DFT results

Within PET-OMAD-S (machine-learned potential), CaLiAs (I4/mmm) (remark: without LO-TO splitting) is found to have a top optical phonon of 365 cm⁻¹.